AuIn₂ (space group Fm3̄m), vanadium-on-Au substitution, 1 out of 8 by GGA-PBEsol -> density of states within about 0.4 eV of the Fermi level 0.434 states/eV per atom, spin polarisation near the Fermi level 3.18 %, net spin moment of the cell 2.292 μB, largest spin moment on one atom 1.993 μB
Fe₆Pt₃PdNi₂ (space group P4/mmm), Co_Fe center (site 1 of 3), Co doping level: 8.33% by AM05 -> density of states within about 0.4 eV of the Fermi level 0.848 states/eV per atom, spin polarisation near the Fermi level -49.09 %, net spin moment of the cell 37.69 μB, largest spin moment on one atom 2.836 μB
TiAl₃ (space group I4/mmm), Hf_Ti center (site 1 of 2), Hf doping level: 25% by GGA-PBEsol -> density of states within about 0.4 eV of the Fermi level 0.369 states/eV per atom
SrRh₆Sn₃As (space group P6̄m2), V_Sn× center, cell size N_atoms = 33 by GGA-PBEsol -> density of states within about 0.4 eV of the Fermi level 0.580 states/eV per atom
Hf₅In₂ (space group P1̄), Ga_In center, 1 out of 8 by SG4 -> density of states within about 0.4 eV of the Fermi level 0.922 states/eV per atom
Ti₇VSi₈ (space group Pmmm), Hf_Ti center (site 5 of 5), Hf doping level: 14.3% by r2SCAN-L -> density of states within about 0.4 eV of the Fermi level 0.606 states/eV per atom
SrRh₆Ge₃Si (space group P6̄m2), Siᵢ× center, cell size N_atoms = 33 by r²SCAN -> density of states within about 0.4 eV of the Fermi level 0.352 states/eV per atom
C54 TiSi₂, Rh_Ti center, Rh doping level: 6.25% by HSE -> density of states within about 0.4 eV of the Fermi level 0.245 states/eV per atom
CoCuAl6 (space group Pmmm) by AM05 -> density of states within about 0.4 eV of the Fermi level 0.453 states/eV per atom
Sc₂Pt₅Ge (space group Pbam) by GGA-PBEsol -> density of states within about 0.4 eV of the Fermi level 0.550 states/eV per atom
SnGe₅ (space group P2₁/m), Si_Sn center, 1 out of 8 by GGA-PBEsol -> density of states within about 0.4 eV of the Fermi level 0.076 states/eV per atom
HfPd₃Ga₂ (space group P3̄m1), Cd_Pd center (next to 7 Ga, 1 Hf and 6 Pd), 1 out of 18 by HSEsol -> density of states within about 0.4 eV of the Fermi level 0.358 states/eV per atom